{"formula": "tetragonal copper dialuminide", "sg": "I4/mcm, no. 140", "case": "unsupported 0.37-nm-thick nanosheet with (101) faces, made, atomic layers: 6, termination: Al on Cu (both faces), unrelaxed first interlayer spacing: 0.34 Å, temperature: 300 K, current direction: [1-1-1]", "xc": "PBEsol on rescaled r²SCAN geometries", "remark": "not checked against measurements", "ballistic conductance per width (Fermi level shifted by -0.2 eV) [G₀/nm]": 5.21, "ballistic conductance per width (Fermi level shifted by -0.1 eV) [G₀/nm]": 4.59, "ballistic conductance per width (Fermi level shifted by +0.1 eV) [G₀/nm]": 4.28, "ballistic conductance per width (Fermi level shifted by +0.2 eV) [G₀/nm]": 3.80}
{"formula": "splitting of Si(OSiH3)3-OH (model cluster for SiO2) at its Si–O bond by aqueous HF with two etchant molecules taking part", "case": "associative reaction path, 1 M etchant as a preformed complex, 3 added explicit waters", "xc": "r²SCAN-D4/SMD//B3LYP-D4", "remark": "this method missed its lab check", "Gibbs energy barrier at 25 °C (largest rise from the reactants or any minimum reached first) [kJ/mol]": 60.3, "log10 of the Eyring rate per bond in s⁻¹ (25 °C, 1 mol/L of preassociated etchant)": 2.2}
{"formula": "single interstitial Bi atom in a-WN", "case": "optimized from starting points in the largest free-volume pockets, avg. over sites", "xc": "r²SCAN", "remark": "not checked against measurements; a learned potential made the glass; the glass settled further at some sites", "solution energy (against bulk Bi) [eV]": 2.17}
{"formula": "the product complex of the gas-phase reaction Al(CH3CH(CH3)O)(CH3)2 + Si(OCH3)(OSiH3)3 → Al(CH3CH(CH3)O)(CH3O)(CH3) + Si(CH3)(OSiH3)3", "case": "singlet; second reactant: a molecular model of a methoxy group; surface modeled: silica", "xc": "PW6B95-D3(BJ)//ωB97X-D3(BJ)", "remark": "not checked against measurements", "enthalpy at 298 K relative to the separated reactants [kJ/mol]": -143.4}